Computed values

When CaZn4O5 (calcium zinc oxide) in I4/mmm is calculated with DFT-PBEsol, the direction-averaged hole mass m_h (harmonic mean) is 1.014 m_0, the Hill shear modulus is 71.37 GPa, the isotropic Young's modulus in the Voigt–Reuss–Hill (VRH) scheme is 185.7 GPa, the C11 is 232.2 GPa and the C12 is 88.28 GPa.